PBE gives the point defect As_Se (site 6 of 6) in HfZrSnSe6 (P3m1) (1 in 24) (remark: doubtful) a M_tot per cell of 0.278 μ_B and a highest spin magnetic moment among all atomic sites of 0.065 μ_B.
PBE predicts that the point defect S_N (next to 2 Mg and 3 Ti) in MgTiN2 (Pnma) (1 in 16) (remark: doubtful) has a M_tot per cell of 0.252 μ_B and a highest spin magnetic moment among all atomic sites of 0.047 μ_B.